Q: What does DFT-HSE06 give for scandium ruthenium silver carbide (Sc2RuAgC) (P4/mmm, tetragonal)?
A: The calculated band gap is 0.00 eV.

Task: estimate the DFT-HSE06 result for intermetallic Sr2Au3Pb (R-3m, rhombohedral).
Answer: calculated band gap 0.00 eV